| Formula | Case | Theory | Remark | Equilibrium trap charge state with the Fermi level at Ev of Si0.75Ge0.25 [e] | Thermodynamically stable charge state at EF = E_CBM in Si0.75Ge0.25 [e] |
|---|---|---|---|---|---|
| V_Si near the interface of Si0.75Ge0.25 grown pseudomorphically on Si(001) | 3.4 Å from interface 1 on the Si0.75Ge0.25 side | r2SCAN | one site in one model; shallow levels aren't counted; a nearby site is lower; a lower state of another sort isn't counted | 0.00 | -2 |